First-principles data

Compound & Symmetry & System & Functional & Remark & Result & experiment \\
\hline
Cd2ZnTe3 & I-4m2, #119 & -3% uniaxial strain along [001] & DFT (LDA) & - & hole effective mass m_h* harmonically averaged over directions 0.176 m_0; energy relative to the unstrained structure 2.386 meV per atom; tension-positive uniaxial stress -0.780 GPa & - \\
Ge2N2O & Cc, #9 & +1% uniaxial strain along [010], other dimensions held & WC & - & hole effective mass m_h* harmonically averaged over directions 1.957 m_0 & - \\
Sb4S3Se3 & Pmc21, #26 & +1.2% uniaxial strain along [001] & PBE+D3(BJ) & - & hole effective mass m_h* harmonically averaged over directions 0.578 m_0; energy relative to the unstrained structure 0.366 meV per atom; tension-positive uniaxial stress 0.418 GPa & - \\
GeSi4C5 & R3m, #160 & - & DFT (PBEsol) & - & hole effective mass m_h* harmonically averaged over directions 0.581 m_0 & - \\
InPS4 & I-4, #82 & +1% uniaxial strain along [100] & GLLB-SC & doubtful & hole effective mass m_h* harmonically averaged over directions 1.027 m_0 & - \\
Sn3SiC4 & P-43m, #215 & - & MS2 & - & hole effective mass m_h* harmonically averaged over directions 0.502 m_0 & - \\
Sc4In3N7 & Cm, #8 & - & DFT (PBE) & doubtful & hole effective mass m_h* harmonically averaged over directions 0.495 m_0 & - \\
Mg4SnSiO8 & F-43m & - & DFT (PBE) & doubtful & hole effective mass m_h* harmonically averaged over directions 3.459 m_0 & - \\
InGaAl2N4 & P3m1, #156 & -1% biaxial strain in the (0001) plane & DFT (PBE) & - & hole effective mass m_h* harmonically averaged over directions 0.646 m_0; energy relative to the unstrained structure 2.823 meV per atom; average in-plane normal stress (+ tensile, − compressive) -3.689 GPa & - \\
AgF2H & R-3m, #166 & - & DFT (PBE) & doubtful & hole effective mass m_h* harmonically averaged over directions 5.102 m_0 & - \\
CuGaBr4 & C2/m, #12 & - & SCAN & doubtful & hole effective mass m_h* harmonically averaged over directions 1.629 m_0 & - \\
alpha-Bi2O3 & P21/c & +3% biaxial strain in the (010) plane & AM05 & - & hole effective mass m_h* harmonically averaged over directions 1.212 m_0 & - \\
elemental silicon & C2/m, #12 & +1.2% uniaxial strain along [100] & GFN1-xTB (tight binding) & - & hole effective mass m_h* harmonically averaged over directions 0.358 m_0; energy relative to the unstrained structure 0.936 meV per atom; tension-positive uniaxial stress 1.104 GPa & unstrained Si (Fd-3m): hole mass = 0.5 m_e (single effective mass) \\
InAl4Sb5 & R3m, #160 & at 2 GPa & r²SCAN+rVV10 & - & hole effective mass m_h* harmonically averaged over directions 0.215 m_0 & - \\
MgCdTe2 & P3m1 & -1.5% biaxial strain in the (0001) plane & DFT (PBEsol) & - & hole effective mass m_h* harmonically averaged over directions 0.280 m_0; energy relative to the unstrained structure 3.379 meV per atom; average in-plane normal stress (+ tensile, − compressive) -1.027 GPa & - \\
Li2H6SeSO10 & P1 & +1.6% biaxial strain in the (010) plane, other dimensions held & DFT (PBEsol) & doubtful & hole effective mass m_h* harmonically averaged over directions 4.825 m_0 & - \\
CsKMgS2 & P-4m2, #115 & - & DFT (LDA) & doubtful & hole effective mass m_h* harmonically averaged over directions 1.412 m_0 & - \\
KSrCO3F & P-6m2, #187 & +2% biaxial strain in the (0001) plane & GLLB-SC & doubtful & hole effective mass m_h* harmonically averaged over directions 3.261 m_0 & - \\
SnSi2O6 & C222, #21 & on the lattice of GeSi2O6 & DFT (PBEsol) & doubtful & hole effective mass m_h* harmonically averaged over directions 2.034 m_0 & - \\
CaSnZr2O6 & P4/mmm, #123 & - & DFT (PBEsol) & doubtful & hole effective mass m_h* harmonically averaged over directions 1.525 m_0 & - \\
In2AlN3 & P-3m1, #164 & - & GLLB-SC & - & hole effective mass m_h* harmonically averaged over directions 0.686 m_0 & - \\
wurtzite aluminium nitride & - & -2.4% biaxial strain in the (10-10) plane, other dimensions held & WC & - & hole effective mass m_h* harmonically averaged over directions 0.676 m_0 & - \\
MgZn2O3 & P3m1, #156 & - & optB86b-vdW & - & hole effective mass m_h* harmonically averaged over directions 0.843 m_0 & - \\
Ta3NbO10 & Cm & - & RPBE & doubtful & hole effective mass m_h* harmonically averaged over directions 2.117 m_0 & - \\
Pb2HfZrO6 & P4/mmm, #123 & - & WC & doubtful & hole effective mass m_h* harmonically averaged over directions 1.671 m_0 & - \\
Ga2AlAs3 & Imm2, #44 & - & DFT (PBEsol) & - & hole effective mass m_h* harmonically averaged over directions 0.126 m_0 & - \\
ZrMoO5 & Pm, #6 & -1% biaxial strain in the (010) plane & DFT (PBE) & - & hole effective mass m_h* harmonically averaged over directions 1.891 m_0 & - \\
Ti2PtNiSn2 & R3m & - & DFT (PBE) & - & hole effective mass m_h* harmonically averaged over directions 0.916 m_0 & - \\
ZrO2 & Pca21 & +1% biaxial strain in the (001) plane & DFT (r2SCAN) & - & hole effective mass m_h* harmonically averaged over directions 1.935 m_0; energy relative to the unstrained structure 3.029 meV per atom; average in-plane normal stress (+ tensile, − compressive) 4.144 GPa & - \\
BaCaHf2O6 & P4/mmm & - & SCAN & doubtful & hole effective mass m_h* harmonically averaged over directions 1.317 m_0 & - \\
InGa4AlN6 & P3m1 & -2% uniaxial strain along [0001] & MS2 & - & hole effective mass m_h* harmonically averaged over directions 0.631 m_0 & - \\
GaAl4P5 & R3m, #160 & - & DFT (PBEsol) & - & hole effective mass m_h* harmonically averaged over directions 0.316 m_0; Hill-averaged shear modulus G_H 46.98 GPa; E_VRH 119.3 GPa; elastic stiffness coefficient c11 158.2 GPa; elastic stiffness coefficient c12 55.49 GPa & - \\